compound; space group; case; functional; result
TiHfSr₂O₆; P2₁/c; point defect V_O[0]; r2SCAN with the RPA's correction; V_O formation energy (RPA-corrected) 6.87 eV
Mg₃CuYS₅; Cmcm; -; r2SCAN+U, scaled to measurement; Eem(Mn²⁺) from r²SCAN+U 1.78 eV
pyrochlore lutetium titanate; -; compare: structure; RPBE against the same structure relaxed again; RPBE energy relative to the lower-energy structure reported for its trial 96 meV/atom
Ca₃C₁₈F₂; Cm; -; r2SCAN+rVV10; bulk elastic modulus 141 GPa
SrLaMgSbO6; P21; -; r2SCAN+U, scaled to measurement; Eem(Mn²⁺) from r²SCAN+U 1.88 eV
ZnSBr₂; R3m; -; HSE06 hybrid DFT; calculated minimum direct band gap 3.59 eV
(1 1 0) WZnMg₂N₄ surface; Pmn2₁; -; r2SCAN+rVV10; surface energy per unit area 1.36 J/m2
NaTa4Ni20Cu4Te4; P4/mmm; -; r2SCAN+rVV10; bulk elastic modulus 76 GPa